| compound | space group | functional | principal component of the electric field gradient at the copper site [×10²¹ V/m²] | EFG asymmetry (Cu) | Cu quadrupolar coupling magnitude [MHz] | highest-frequency Cu NQR line [MHz] | principal component of the electric field gradient at the boron site [×10²¹ V/m²] | EFG asymmetry (B) |
|---|---|---|---|---|---|---|---|---|
| Y₃Cu₂B₂N₃ | I4/mmm | DFT-r2SCAN | -2.26 | 0.00 | 12.0 | 6.01 | -1.66 | 0.00 |